Simulation summary

## interstitially incorporated Ru in amorphous Si3N4, averaged over the lowest-energy site in each cell
DFT-r2SCAN results
remark: not checked against measurements; a learned potential made the glass; the guest binds to a flaw of the glass in some cells
transition level above valence band (+2/+1): 0.55 eV
transition level above valence band (+1/0): 1.18 eV
transition level above valence band (0/-1): 1.87 eV